Simulation summary

Within r2SCAN, yttrium and vanadium co-doped ZrO2, monoclinic P21/c polymorph, 3.12% and 3.12% of cation sites respectively (stress-free, one quasi-random Zr30YVO64 cell) (remark: not checked against measurements) is found to have a shortest edge of the pseudocubic cell of 5.159 Å, a middle edge of the pseudocubic cell of 5.204 Å and a longest edge of the pseudocubic cell of 5.362 Å. O-deficient t-Hf0.5Zr0.5O2 (P42/nmc) with 1.56% of O sites vacant and uncompensated (clamped to the polar phase's (111) plane at 0% biaxial strain, in its own lowest orientation, one quasi-random Hf16Zr16O63 cell) was studied in r²SCAN+rVV10 (remark: not checked against measurements), where its shortest edge of the pseudocubic cell equals 5.059 Å, its middle edge of the pseudocubic cell equals 5.059 Å and its longest edge of the pseudocubic cell equals 5.192 Å. P42/nmc-phase Hf0.5Zr0.5O2 whose cation sites are 12.5% La and whose O sites are 3.12% vacant, the vacancies compensating the dopant (clamped to the polar phase's (001) plane at +2% biaxial strain, in its own lowest orientation, one quasi-random Hf14Zr14La4O62 cell) was studied in PBEsol (remark: not checked against measurements; the tetragonal cell is distorted, and is tetragonal only on average), where its shortest edge of the pseudocubic cell equals 5.084 Å, its middle edge of the pseudocubic cell equals 5.208 Å and its longest edge of the pseudocubic cell equals 5.384 Å. Hf0.5Zr0.5O2 in the monoclinic P21/c phase (clamped to the polar phase's (101) plane at +2% biaxial strain, in its own lowest orientation, one quasi-random Hf16Zr16O64 cell) was studied in LDA (remark: not checked against measurements), where its shortest edge of the pseudocubic cell equals 4.971 Å, its middle edge of the pseudocubic cell equals 5.046 Å and its longest edge of the pseudocubic cell equals 5.097 Å. Within r²SCAN+rVV10, tetragonal (P42/nmc) ZrO2 with Ce on 12.5% of the cation sites, with the dopants filling adjacent cation planes in turn, normal to the polar phase's a axis (stress-free, Zr28Ce4O64 cell) is found to have a shortest edge of the pseudocubic cell of 5.122 Å, a middle edge of the pseudocubic cell of 5.123 Å and a longest edge of the pseudocubic cell of 5.237 Å. Nb-doped t-Hf0.5Zr0.5O2 (P42/nmc) with 12.5% of cation sites substituted and 3.12% of cation sites vacant for charge compensation (stress-free, one quasi-random Zr14Hf13Nb4O64 cell) was studied in r2SCAN (remark: not checked against measurements; the tetragonal cell is distorted, and is tetragonal only on average), where its shortest edge of the pseudocubic cell equals 5.064 Å, its middle edge of the pseudocubic cell equals 5.080 Å and its longest edge of the pseudocubic cell equals 5.228 Å. antipolar orthorhombic (Pbca) HfO2 with Al on 12.5% of the cation sites and compensating vacancies on 3.12% of the O sites, with the dopants filling adjacent cation planes in turn, normal to the polar phase's c axis (stress-free, Hf28Al4O62 cell) was studied in PBEsol (remark: not checked against measurements), where its shortest edge of the pseudocubic cell equals 4.961 Å, its middle edge of the pseudocubic cell equals 5.002 Å and its longest edge of the pseudocubic cell equals 5.171 Å. Within r²SCAN+rVV10, (Gd, Nb)-codoped t-ZrO2 (P42/nmc) with dopants on 12.5% and 12.5% of cation sites, respectively (stress-free, one quasi-random Zr24Gd4Nb4O64 cell) (remark: not checked against measurements) is found to have a shortest edge of the pseudocubic cell of 5.122 Å, a middle edge of the pseudocubic cell of 5.137 Å and a longest edge of the pseudocubic cell of 5.210 Å. Within LDA, tetragonal (P42/nmc) Hf0.5Zr0.5O2 with Ge on 3.12% of the cation sites and Ti on 3.12% of the cation sites (stress-free, one quasi-random Hf15Zr15GeTiO64 cell) (remark: not checked against measurements) is found to have a shortest edge of the pseudocubic cell of 5.007 Å, a middle edge of the pseudocubic cell of 5.014 Å and a longest edge of the pseudocubic cell of 5.101 Å. Within r²SCAN+rVV10, monoclinic (P21/c) HfO2 with Mg on 3.12% of the cation sites and compensating vacancies on 1.56% of the O sites (clamped to the polar phase's (001) plane at -1% biaxial strain, in its own lowest orientation, one quasi-random Hf31MgO63 cell) (remark: not checked against measurements) is found to have a shortest edge of the pseudocubic cell of 4.965 Å, a middle edge of the pseudocubic cell of 5.171 Å and a longest edge of the pseudocubic cell of 5.290 Å. Within PBEsol, Si-substituted HfO2 with the tetragonal P42/nmc structure and an Si cation fraction of 6.25% (clamped to the polar phase's (001) plane at +1% biaxial strain, in its own lowest orientation, one quasi-random Hf30Si2O64 cell) (remark: not checked against measurements; the tetragonal cell is distorted, and is tetragonal only on average) is found to have a shortest edge of the pseudocubic cell of 5.017 Å, a middle edge of the pseudocubic cell of 5.038 Å and a longest edge of the pseudocubic cell of 5.317 Å. antipolar orthorhombic (Pbca) ZrO2 with Ba on 3.12% of the cation sites and compensating vacancies on 1.56% of the O sites (clamped to the polar phase's (001) plane at +3% biaxial strain, in its own lowest orientation, one quasi-random Zr31BaO63 cell) was studied in r2SCAN (remark: not checked against measurements), where its shortest edge of the pseudocubic cell equals 4.939 Å, its middle edge of the pseudocubic cell equals 5.227 Å and its longest edge of the pseudocubic cell equals 5.467 Å. Within PBEsol, Lu:HfO2 in the antipolar Pbca phase, 18.8 cation% Lu, with compensating V_O on 4.69% of O sites (stress-free, one quasi-random Hf26Lu6O61 cell) (remark: not checked against measurements) is found to have a shortest edge of the pseudocubic cell of 5.058 Å, a middle edge of the pseudocubic cell of 5.103 Å and a longest edge of the pseudocubic cell of 5.188 Å. Ca-doped monoclinic Hf0.5Zr0.5O2 (P21/c) with Ca on 6.25% of cation sites and charge-compensating vacancies on 3.12% of O sites (clamped to the polar phase's (111) plane at +2% biaxial strain, in its own lowest orientation, one quasi-random Hf15Zr15Ca2O62 cell) was studied in r2SCAN (remark: not checked against measurements), where its shortest edge of the pseudocubic cell equals 4.987 Å, its middle edge of the pseudocubic cell equals 5.159 Å and its longest edge of the pseudocubic cell equals 5.339 Å. Within PBEsol, Sr-doped monoclinic ZrO2 (P21/c) with Sr on 6.25% of cation sites and charge-compensating vacancies on 3.12% of O sites (clamped to the polar phase's (001) plane at +2% biaxial strain, in its own lowest orientation, one quasi-random Zr30Sr2O62 cell) (remark: not checked against measurements) is found to have a shortest edge of the pseudocubic cell of 5.158 Å, a middle edge of the pseudocubic cell of 5.170 Å and a longest edge of the pseudocubic cell of 5.384 Å. antipolar orthorhombic (Pbca) ZrO2 with Gd on 12.5% of the cation sites and compensating vacancies on 3.12% of the O sites (stress-free, one quasi-random Zr28Gd4O62 cell) was studied in PBEsol (remark: not checked against measurements), where its shortest edge of the pseudocubic cell equals 5.080 Å, its middle edge of the pseudocubic cell equals 5.140 Å and its longest edge of the pseudocubic cell equals 5.269 Å. P21/c ZrO2 co-doped with 3.12% Nb on the cation sublattice and 1.56% N on the anion sublattice (stress-free, one quasi-random Zr31NbO63N cell) was studied in HSE06 (remark: not checked against measurements), where its shortest edge of the pseudocubic cell equals 5.144 Å, its middle edge of the pseudocubic cell equals 5.190 Å and its longest edge of the pseudocubic cell equals 5.323 Å. Within HSE06, P42/nmc-phase HfO2 whose cation sites are 6.25% La and whose O sites are 1.56% vacant, the vacancies compensating the dopant (stress-free, one quasi-random Hf30La2O63 cell) (remark: not checked against measurements; the tetragonal cell is distorted, and is tetragonal only on average) is found to have a shortest edge of the pseudocubic cell of 5.125 Å, a middle edge of the pseudocubic cell of 5.135 Å and a longest edge of the pseudocubic cell of 5.166 Å. Within r2SCAN, monoclinic ZrO2 of space group P21/c with a cation-site Ge fraction of 6.25%, dopants filling adjacent cation planes in sequence normal to the polar phase's b axis (stress-free, Zr30Ge2O64 cell) (remark: not checked against measurements) is found to have a shortest edge of the pseudocubic cell of 5.142 Å, a middle edge of the pseudocubic cell of 5.167 Å and a longest edge of the pseudocubic cell of 5.373 Å. yttrium and scandium co-doped monoclinic HfO2 (P21/c) on 6.25% and 6.25% of cation sites respectively, with 3.12% of O sites vacant for charge compensation (stress-free, one quasi-random Hf28Y2Sc2O62 cell) was studied in LDA (remark: not checked against measurements), where its shortest edge of the pseudocubic cell equals 5.091 Å, its middle edge of the pseudocubic cell equals 5.132 Å and its longest edge of the pseudocubic cell equals 5.238 Å. Within PBEsol, Ce-substituted Hf0.5Zr0.5O2 with the tetragonal P42/nmc structure and an Ce cation fraction of 18.8% (stress-free, one quasi-random Hf13Zr13Ce6O64 cell) (remark: the tetragonal cell is distorted, and is tetragonal only on average) is found to have a shortest edge of the pseudocubic cell of 5.147 Å, a middle edge of the pseudocubic cell of 5.148 Å and a longest edge of the pseudocubic cell of 5.211 Å. P21/c Hf0.5Zr0.5O2 co-doped with 12.5% Al on the cation sublattice and 6.25% F on the anion sublattice (stress-free, one quasi-random Hf14Zr14Al4O60F4 cell) was studied in PBEsol (remark: not checked against measurements), where its shortest edge of the pseudocubic cell equals 5.074 Å, its middle edge of the pseudocubic cell equals 5.114 Å and its longest edge of the pseudocubic cell equals 5.317 Å. Ga-doped monoclinic ZrO2 (P21/c) with Ga on 12.5% of cation sites and charge-compensating vacancies on 3.12% of O sites (clamped to the polar phase's (001) plane at 0% biaxial strain, in its own lowest orientation, one quasi-random Zr28Ga4O62 cell) was studied in LDA (remark: not checked against measurements), where its shortest edge of the pseudocubic cell equals 5.002 Å, its middle edge of the pseudocubic cell equals 5.185 Å and its longest edge of the pseudocubic cell equals 5.191 Å. the P42/nmc tetragonal modification of ZrO2 (clamped to the polar phase's (111) plane at +3% biaxial strain, in its own lowest orientation) was studied in LDA (remark: not checked against measurements), where its shortest edge of the pseudocubic cell equals 5.087 Å, its middle edge of the pseudocubic cell equals 5.088 Å and its longest edge of the pseudocubic cell equals 5.190 Å.